Formula	Theory	Result
ferroelectric orthorhombic ZrO2(110)/cubic PbSe(110) interface	r2SCAN+rVV10 with HSE06 band edges	valence-band offset (ZrO2 minus PbSe) -3.01 eV; conduction-band offset (ZrO2 minus PbSe) 2.18 eV
Al(001) on rock salt-structured LiF(110)	r2SCAN+rVV10 with HSE06 band edges	E_c − E_F at the interface 4.69 eV